TiRu2O6 (P42/mnm), spin-paired calculation by r²SCAN+U → calculated Eg 0.00 eV
In2SiF6 (Fm-3m) by HSE06 → calculated Eg 4.58 eV
LiTiO2 (Imma) by r2SCAN → calculated Eg 0.00 eV
MgFeVO4 (Imma) by HSE06 → calculated Eg 1.39 eV
SiTe2 (I-42d) by HSE06 → calculated Eg 1.75 eV
Ti2Fe2Co2SnGe (P4mm) by r2SCAN → calculated Eg 0.00 eV
CsAu (P63/mmc) by HSE06 → calculated Eg 3.20 eV [measured: CsAu (CsCl type, Pm-3m): optical gap 2.6 eV (298 K)]
Fe3CoB3 (C2/m) by r2SCAN → calculated Eg 0.00 eV
Ti5BAs3 (P63/mcm) by r2SCAN → calculated Eg 0.00 eV
LiScGeS4 (Pnma) by HSE06 → calculated Eg 2.32 eV
SrCuF4 (I4/mcm) by r²SCAN+U → calculated Eg 3.72 eV
Sc2TiO5 (C2/m) by HSE06 → calculated Eg 4.04 eV
Bi2CoO5 (C2/m) by r²SCAN+U+rVV10 → calculated Eg 0.00 eV
SrOs2O6 (P-31m) by HSE06 → calculated Eg 2.36 eV
LiAlO2 (I-42d) by HSE06 → calculated Eg 7.01 eV
SrO2 (C2) by DD-RSH-CAM with spin-orbit coupling → calculated Eg 3.27 eV